HCOOH* → HCOO* + H* on Cp-precovered Ir(211) (1.6 Cp/nm²), A = 1.82 nm² by optB88-vdW//rev-vdW-DF2 (remark: the same calculation in rev-vdW-DF2 missed its lab check on clean surfaces' barriers; any barrier to entering the layer is left out) -> saddle-point energy with respect to the gaseous reactant -0.94 eV
surface reaction H2O2_ads → OOH_ads + H_ads on Mo(110) with 10.7 × 10¹⁴ cm⁻² of preadsorbed O, A = 1.12 nm² by r2SCAN+rVV10//rev-vdW-DF2 (remark: the same calculation in rev-vdW-DF2 missed its lab check on clean surfaces' barriers; the layer has a lower arrangement that the search missed; any barrier to entering the layer is left out; only an estimate, as no saddle converged) -> saddle-point energy with respect to the gaseous reactant -0.11 eV
HCOOH* → CHOH* + O* step on ruthenium(0001) carrying 1.3 preadsorbed 1,3-cyclohexadiene (chd) molecules per nm², 1.59 nm² cell, chd: 1,3-cyclohexadiene by RPBE//rev-vdW-DF2 (remark: the search may have missed a lower arrangement of the layer; any barrier to entering the layer is left out) -> saddle-point energy with respect to the gaseous reactant 0.88 eV
conversion of surface-bound Rh(N,N′-dimethylacetamidinato)(CO)2 into Rh(CH3NC(CH3)NCH2)(CO)2* and an adsorbed H atom on a (111) rhodium surface with 11.4 coadsorbed Al atoms per nm², 1.57 nm² cell, Me-amd: N,N'-dimethylacetamidinate by optB88-vdW//rev-vdW-DF2 (remark: the same calculation in rev-vdW-DF2 missed its lab check on clean surfaces' barriers; the layer has a lower arrangement that the search missed; the surface itself rearranges; the search may have missed a lower arrangement of the layer) -> saddle-point energy with respect to the gaseous reactant -2.88 eV